{"formula": "ordered Ba0.5Sr0.5HBr2", "sg": "P1", "case": "P1 order with 58% unlike pairs", "xc": "r²SCAN", "calculated electronic band gap [eV]": 5.1}
{"formula": "C2Cl16Si6", "sg": "P-1", "case": "at 1.5 GPa", "xc": "GAM", "remark": "doubtful", "conduction-band effective mass [mₑ]": 1.20}